Compound; Space group; Case; Method; Remark; Result
the reaction cyclo[CH(SiH)CHCHCHCH]* → (Cp)* + SiH* on Si-terminated NiSi2(111); -; -; rev-vdW-DF2; not checked against measurements; reaction energy E_rxn, non-interacting separate adsorbates 0.23 eV
NH3-assisted Si-O hydrolysis step in aqueous etching of SiO2 (modeled by the SiF3-OSi(OH)3 cluster); -; 3 additional explicit water molecules, 1 M etchant, associative mechanism; ωB97M-V/SMD//B3LYP-D4; "this method missed its lab check; the change with temperature is unreliable"; "Gibbs free energy barrier at 80 °C (largest rise from the reactants or any preceding minimum) 67.4 kJ/mol; log10 of the Eyring rate constant per bond (s⁻¹) at 80 °C and 1 M etchant 2.9"
BO(a) → B(a) + O(a) dissociation step on the Si-terminated TaSi2(10-12) facet; -; -; harmonic transition-state theory on optB88-vdW//rev-vdW-DF2; the same calculation in rev-vdW-DF2 missed its lab check on barriers; "log10 k_fwd (s⁻¹) at 200 °C 5.7; log10 k_fwd (s⁻¹) at 300 °C 6.9; log10 k_fwd (s⁻¹) at 400 °C 7.8"
Ti-substituted ZrO2 with the tetragonal P42/nmc structure and an Ti cation fraction of 6.25%; -; lattice-matched to the polar phase's (111) plane under +1% biaxial strain, own minimum-energy orientation, cation disorder from a single Zr30Ti2O64 SQS; r2SCAN; "not checked against measurements; the tetragonal cell is distorted, and is tetragonal only on average"; ε∞ (mean) 5.10
a 3-atom Au cluster on Si(111), with one CH3 on each top Si atom; -; unreacted with the surface; PBEsol; "the same calculation in r2SCAN+rVV10 missed its lab check; may include a change of the surface itself"; energy of the heaped or upright form less the flat-lying form -0.02 eV
P42/nmc ZrO2 containing 12.5 cation% Y, 6.25 cation% Ce and compensating vacancies on 3.12% of O sites; -; unstressed, disorder represented by a single Zr26Y4Ce2O62 quasirandom cell; HSE06; "not checked against measurements; the tetragonal cell is distorted, and is tetragonal only on average"; computed E_gap (counting any defect levels) 3.86 eV
gas-phase dissociation Hf(OEt)3⁺ → Hf(OEt)2⁺ + OEt; -; -; ωB97M-V//ωB97X-D3(BJ); "not checked against measurements; a structure keeps a stray imaginary mode"; fragmentation energy at 0 K 5.13 eV
wurtzite MgO with 5 Be for Mg in 16 formula units; -; one quasi-random cell, stress-free; LDA; "not checked against measurements; the wurtzite cell's phonons weren't tested"; energy relative to the rock-salt phase 20.6 meV per formula unit
InGaZnO4 (R3m) with Ta on 25% of the Ga sites (3.1×10²¹ cm⁻³); -; crystal with Ga and Zn in separate layers, periodic array of neutral dopants, at the undoped r2SCAN lattice, no spin-orbit coupling; HSE06 on r2SCAN geometries; "this method missed its lab check; dopant states pin the Fermi level, so the carrier count is an estimate"; "Fermi level position above the VBM 5.103 eV; upward shift of the absorption onset energy 2.112 eV"
amorphous In2O3; -; "O atom (bonded to 3 In; to 4 In without the defect; 1.50 Å from the defect) at an O vacancy (charge +2; the missing O was bonded to 3 In; nearest metals In at 2.1 Å, In at 2.1 Å, In at 2.3 Å, In at 3.5 Å and In at 3.6 Å)"; HSE06 on r2SCAN geometries; "such values missed their lab check; a learned potential made the glass; includes a lasting rearrangement of the glass"; ¹⁷O quadrupole coupling C_Q (eQV_zz/h) 5.07 MHz
ZnInGaO4; R3m, no. 160; Nb_In center, ordered cell, defect charge +2; r2SCAN; -; "on-site spring constant k_min of niobium in the most compliant direction 15.1 eV/Å²; Nb self-force constant in the principal direction of intermediate stiffness 26.2 eV/Å²; on-site spring constant k_max of niobium in the direction of greatest stiffness 26.2 eV/Å²"
reaction H2O2 + GeF(OH)2(OSiH3) → GeF(OH)2(OOH) + SiH3(OH) in aqueous solution; -; un-ionized molecules at 1 M in pure water, without explicit solvation; PBE0-D3(BJ)/SMD//B3LYP-D4; checked against only a few measurements; ΔrG(25 °C) 23.7 kJ/mol